DFT results

Crystal; Symmetry; System; Functional; Remark; Result; experimental value
CdSiN₂; Pna2₁; -; HSE06 hybrid DFT; -; calculated band-gap energy 2.85 eV; -
neodymium nickel antimonide NdNi₂Sb₂; P4/nmm; (100) slab; the study of adsorption in HSE06+D4 (starting from r2SCAN's structures); -; "H adsorption energy (HSE06+D4) -0.86 eV; Cl adsorption energy (HSE06+D4) -2.52 eV; HSE06+D4 adsorption energy difference (H minus Cl) 1.66 eV"; -
half-Heusler BiPdY; -; -; G₀W₀@r2SCAN, before the exciton; -; calculated fundamental gap from G0W0 without electron–hole interaction 0.18 eV; -
AgAsSe; Pnma; -; r2SCAN meta-GGA; -; lowest antisite pair formation energy 1.78 eV; -
Li-Cu compound LiCu₂; Fd3̄m; (311) slab; r2SCAN meta-GGA; -; surface energy per unit area 1.25 J/m2; -
Y4HfIr5; P4/mmm; -; r2SCAN meta-GGA; -; "ρ 12.78 g cm⁻³; ΔE vs. competing phases 3 meV per atom; E_coh per atom 6.74 eV/atom; total DOS at the Fermi energy 0.36 per eV per atom"; -
Ba7Sr8TaO4(O2)14; P1; -; HSE06 hybrid DFT; -; calculated band-gap energy 1.46 eV; -
Sr9Sn3O2; P-3m1; (01-11) surface; r2SCAN meta-GGA; perhaps lowered by a distortion; surface energy per unit area 0.65 J/m2; -
P₄O₃S₆; P2₁/m; (101) slab; r2SCAN+rVV10; -; surface energy per unit area 0.13 J/m2; -
magnesium beryllium telluride MgBeTe₂; I4̄2d; (110) slab; r2SCAN+rVV10; -; surface energy per unit area 0.49 J/m2; -
sodium barium tantalum oxide NaBa₃TaO₆; R3̄c; -; r2SCAN meta-GGA; -; "rigidity modulus 44 GPa; elastic modulus (E) 113 GPa"; -
Ti-Nb-Ir compound TiNbIr₂; P4/mmm; (212) slab; r2SCAN meta-GGA; -; surface energy per unit area 2.60 J/m2; -
Pd-Cu-Al compound Pd₄Cu₅Al; P1̄; -; r2SCAN meta-GGA; -; "rigidity modulus 55 GPa; elastic modulus (E) 148 GPa"; -
ZnSnSb2; I-42d; -; HSEsol; -; calculated band-gap energy 0.59 eV; band gap 0.4 eV (chalcopyrite)
MgLa₂O₂Se₂; Ibam; -; r2SCAN+U, at the ground state's structure; -; estimated energy of the trivalent cerium 5d state below the bottom of the conduction band 0.27 eV; -
YNiIn2; Cmcm; (010) surface, no spin; r2SCAN meta-GGA; -; surface energy per unit area 1.11 J/m2; -
silver gold aluminum oxide AgAuAl₂O₄; P6̄m2; (213̄0) slab; r2SCAN meta-GGA; -; surface energy per unit area 1.33 J/m2; -
D0a Pt₃Nb; -; -; r2SCAN+rVV10; -; magnetic moment 0.00 μB/atom; -
lithium hafnium silicide LiHf₂₄Si₁₅; Imm2; (101) slab; r2SCAN meta-GGA; -; surface energy per unit area 2.18 J/m2; -
lithium copper phosphide Li₂CuP; P6₃/mmc; (0001) slab; RPA, on RPBE's structures; -; RPA adsorption energy of CO -0.19 eV; -
sodium gold telluride NaAuTe; P6₃/mmc; -; r2SCAN meta-GGA; -; enthalpy of formation -0.61 eV/atom; -
NaYNiWO6; P21; -; r2SCAN meta-GGA; -; "ρ 6.64 g cm⁻³; ΔE vs. competing phases 9 meV per atom; E_coh per atom 6.02 eV/atom"; -
rhodium cadmium arsenide RhCd₁₂As₂₃; P1; -; r2SCAN+rVV10; -; volume 24.5 Å³ per atom; -
Ba-Ag-Zn compound Ba₂AgZn₃; Fmmm; (110) slab; r2SCAN meta-GGA; -; work function Φ 2.55 eV; -
strontium indium arsenide SrIn₂As₂; P6₃/mmc; -; r2SCAN+rVV10; -; "ρ 5.52 g cm⁻³; ΔE vs. competing phases -61 meV per atom; E_coh per atom 3.46 eV/atom"; -
AgSbTe; C2/m; -; r2SCAN+rVV10; -; "ρ 6.48 g cm⁻³; ΔE vs. competing phases 109 meV per atom; E_coh per atom 2.79 eV/atom; total DOS at the Fermi energy 0.12 per eV per atom"; -
zirconium tantalum carbide ZrTa₃C₄; I4/mmm; (100) slab; r2SCAN meta-GGA; -; surface energy per unit area 1.70 J/m2; -
mercury beryllium telluride Hg₃BeTe₄; P4̄3m; (110) slab; r2SCAN+rVV10; -; surface energy per unit area 0.30 J/m2; -
silver zinc gallium selenide AgZnGaSe₃; I4̄2d; -; r2SCAN+rVV10; -; volume 23.8 Å³ per atom; -
Mg₂TeSe; R3m; interstitial Mn (Mnᵢ); r2SCAN+rVV10; -; "ΔV on adding one Mn atom 8.2 Å3; difference in total cell magnetic moment (with minus without one interstitial Mn atom) 3.52 Bohr magnetons"; -
KAlTe2; C2/c; -; DD-RSH-CAM with spin-orbit coupling; -; calculated DD-RSH-CAM minimum direct gap minus fundamental gap 0.00 eV; -
hafnium niobium carbide HfNb₃C₄; C2/m; slab: large; r2SCAN meta-GGA; -; r²SCAN ΔE_ads(F) -1.626 eV; -